* cubic AlRu (Pm-3m), Ga incorporated on the Al sublattice (Ga_Al): DFT-PBEsol (remark: not checked against measurements) formation energy relative to that of Ga's most stable site (extreme Ru-rich limit, where a native defect costs no energy) 0.00 eV, formation energy relative to that of Ga's most stable site (extreme Al-rich limit, where a native defect costs no energy) 0.39 eV, formation energy relative to that of Ga's most stable site (chemical potentials midway between their two extremes) 0.00 eV